LAK on r2SCAN geometries predicts that β-phase Ga2O3 (C2/m) at a doping level of 1.6×10²¹ cm⁻³ (Mn substituting for 4.17% of the Ga atoms) (neutral impurity under periodic boundary conditions, site surrounded by 6 O, site-symmetry group m (Cs), cell held at the undoped r2SCAN lattice, without spin-orbit coupling) (remark: not checked against measurements; another form is close in energy, and other methods may prefer it) has a computed average energy of the lowest majority-spin Mn d gap state above the VB edge of 1.74 eV, a computed bottom of the lowest majority-spin Mn d level in the gap (above the valence band edge) of 1.68 eV, a computed maximum energy of the lowest majority-spin Mn d band in the gap relative to the valence band maximum of 1.81 eV, a filling of the lowest spin-majority Mn d state in the bandgap of 100 % and a share on Mn of the lowest majority-spin Mn d level in the gap of 59 %.